DFT results

hexagonal lanthanum oxide, complex formed by strontium substituting for lanthanum and the hydrogen interstitial (Sr_La–Hᵢ), charge -1, spin 1/2, about Cs symmetry, nucleus: O with 3 La at 2.32 to 2.41 Å, 1 Sr at 2.44 Å and 1 H at 2.47 Å, 2.47 Å from the atom with the most spin, mean of 2 alike / HSE (remark: this charge is never the stable one) / isotropic hyperfine interaction with the oxygen-17 nucleus -13.2 MHz / uniaxial hyperfine constant b of the oxygen-17 nucleus (A∥ = a + 2b) -10.5 MHz / electric quadrupole interaction constant eQV_zz/h of O-17 0.55 MHz / EFG asymmetry parameter η 0.87 / Voronoi atomic spin population ρ 0.059 electrons / l = 0 projected spin population in the atom's PAW sphere 0.002 electrons
ferroelectric orthorhombic hafnium oxide, complex formed by nitrogen substituting for oxygen and silicon substituting for hafnium (N_O–Si_Hf), charge 0, spin 1/2, on the O site with 3 Hf at a mean 2.10 Å, about C1 symmetry, nucleus: O with 1 Si at 1.97 Å and 3 Hf at 2.14 to 2.30 Å, 2.64 Å from the atom with the most spin / PBEsol on HSE06 geometries (remark: this charge is never the stable one; the electron may be partly the host's own) / isotropic hyperfine interaction with the oxygen-17 nucleus -6.95 MHz / uniaxial hyperfine constant b of the oxygen-17 nucleus (A∥ = a + 2b) -4.68 MHz / electric quadrupole interaction constant eQV_zz/h of O-17 -1.71 MHz / Voronoi atomic spin population ρ 0.028 electrons
α-alumina in R3̄c, No. 167, complex formed by calcium substituting for aluminum and an oxygen vacancy (Ca_Al–V_O), charge 0, spin 1/2, about C1 symmetry, nucleus: O with 4 Al at 1.87 to 2.04 Å, 1.95 Å from the atom with the most spin / HSE / isotropic hyperfine interaction with the oxygen-17 nucleus -20.9 MHz / uniaxial hyperfine constant b of the oxygen-17 nucleus (A∥ = a + 2b) -4.39 MHz / electric quadrupole interaction constant eQV_zz/h of O-17 1.54 MHz / EFG asymmetry parameter η 0.52 / Voronoi atomic spin population ρ 0.032 electrons / l = 0 projected spin population in the atom's PAW sphere 0.002 electrons
α-quartz silica, complex formed by hafnium substituting for silicon and the copper interstitial (Hf_Si–Cuᵢ), charge +2, spin 1/2, about C1 symmetry, nucleus: O with 1 Si at 1.67 Å, 1 Cu at 1.89 Å and 1 Hf at 2.02 Å, 1.89 Å from the atom with the most spin / r²SCAN on HSE06 geometries (remark: in a test radical the isotropic part was over 25% off the all-electron value) / isotropic hyperfine interaction with the oxygen-17 nucleus -32.1 MHz / uniaxial hyperfine constant b of the oxygen-17 nucleus (A∥ = a + 2b) -15.1 MHz
HfSiO4 in I41/amd, Co on Hf's site, charge -2, spin 3/2, about Cs symmetry, nucleus: O with 1 Si at 1.60 Å, 1 Co at 2.05 Å and 1 Hf at 2.16 Å, 2.05 Å from the atom with the most spin / PBEsol on HSE06 geometries / isotropic hyperfine interaction with the oxygen-17 nucleus -19.4 MHz / uniaxial hyperfine constant b of the oxygen-17 nucleus (A∥ = a + 2b) -2.69 MHz / Voronoi atomic spin population ρ 0.045 electrons
β-gallium oxide, complex formed by iron substituting for gallium and zinc substituting for gallium (Fe_Ga–Zn_Ga), charge -1, spin 5/2, on the Ga site with 4 O at a mean 1.84 Å and the Ga site with 6 O at a mean 2.00 Å, about C1 symmetry, nucleus: O with 1 Fe at 1.88 Å, 1 Ga at 1.89 Å and 1 Zn at 1.93 Å, 1.88 Å from the atom with the most spin / PBEsol on HSE06 geometries / isotropic hyperfine interaction with the oxygen-17 nucleus -12.7 MHz / uniaxial hyperfine constant b of the oxygen-17 nucleus (A∥ = a + 2b) -1.91 MHz / electric quadrupole interaction constant eQV_zz/h of O-17 2.82 MHz / Voronoi atomic spin population ρ 0.256 electrons
ordered Hf₀.₅Zr₀.₅O₂ in Pc, No. 7, chromium substituting for hafnium (Cr_Hf), polar orthorhombic phase, Hf and Zr in alternate (001) planes, charge +1, spin 1/2, about C1 symmetry, nucleus: O with 1 Cr at 1.94 Å, 2 Zr at 2.17 to 2.30 Å and 1 Hf at 2.41 Å, 1.94 Å from the atom with the most spin / PBEsol on HSE06 geometries (remark: may be spin-contaminated) / isotropic hyperfine interaction with the oxygen-17 nucleus 1.92 MHz / uniaxial hyperfine constant b of the oxygen-17 nucleus (A∥ = a + 2b) -5.78 MHz / electric quadrupole interaction constant eQV_zz/h of O-17 -3.04 MHz / Voronoi atomic spin population ρ 0.011 electrons
rocksalt magnesium oxide, complex formed by nitrogen substituting for oxygen and a magnesium vacancy (N_O–V_Mg), charge -1, spin 1, about C2v symmetry, nucleus: O with 6 Mg at 2.09 to 2.15 Å, 2.97 Å from the atom with the most spin, mean of 4 alike / HSE / isotropic hyperfine interaction with the oxygen-17 nucleus -2.49 MHz / uniaxial hyperfine constant b of the oxygen-17 nucleus (A∥ = a + 2b) -2.51 MHz / electric quadrupole interaction constant eQV_zz/h of O-17 0.48 MHz / EFG asymmetry parameter η 0.86 / Voronoi atomic spin population ρ 0.025 electrons / l = 0 projected spin population in the atom's PAW sphere 0.001 electrons
monoclinic zirconia, gallium substituting for zirconium (Ga_Zr), charge +2, spin 3/2, about C1 symmetry, nucleus: O with 3 Zr at 2.09 to 2.17 Å and 1 O at 2.30 Å, 5.15 Å from the atom with the most spin / PBEsol on HSE06 geometries (remark: a lower, rearranged state exists) / isotropic hyperfine interaction with the oxygen-17 nucleus -10.6 MHz / uniaxial hyperfine constant b of the oxygen-17 nucleus (A∥ = a + 2b) -16.0 MHz / electric quadrupole interaction constant eQV_zz/h of O-17 -4.59 MHz / Voronoi atomic spin population ρ 0.314 electrons
rutile TiO2 in P42/mnm, Ta on Ti's site, charge 0, spin 1/2, about C2v symmetry, nucleus: O with 3 Ti at 1.86 to 2.03 Å, 2.03 Å from the atom with the most spin, mean of 2 alike, the lower in isotropic coupling's size of 2 such / HSE (remark: the defect's images may have set the spin's place) / isotropic hyperfine interaction with the oxygen-17 nucleus 6.03 MHz / uniaxial hyperfine constant b of the oxygen-17 nucleus (A∥ = a + 2b) -2.68 MHz / Voronoi atomic spin population ρ 0.014 electrons / l = 0 projected spin population in the atom's PAW sphere -0.001 electrons / atomic p spin population ρp (PAW sphere) -0.008 electrons
tetragonal SrTiO3 in I4/mcm, Rh on Ti's site, charge +1, spin 1, about C1 symmetry, nucleus: O with 1 Ti at 1.92 Å, 1 Rh at 1.99 Å and 2 Sr at 2.71 Å, 1.99 Å from the atom with the most spin / r²SCAN on HSE06 geometries (remark: some of the distortion may be the host's own; in a test radical the isotropic part was over 25% off the all-electron value) / isotropic hyperfine interaction with the oxygen-17 nucleus -1.11 MHz / uniaxial hyperfine constant b of the oxygen-17 nucleus (A∥ = a + 2b) -2.53 MHz
rutile tin dioxide in P4₂/mnm, No. 136, complex formed by zinc substituting for tin and the hydrogen interstitial (Zn_Sn–Hᵢ), charge 0, spin 1/2, about C1 symmetry, nucleus: O with 2 Sn at 2.15 to 2.16 Å and 1 Zn at 2.35 Å, with the most spin / r²SCAN on HSE06 geometries (remark: in a test radical the isotropic part was over 25% off the all-electron value) / isotropic hyperfine interaction with the oxygen-17 nucleus -96.9 MHz / uniaxial hyperfine constant b of the oxygen-17 nucleus (A∥ = a + 2b) -120 MHz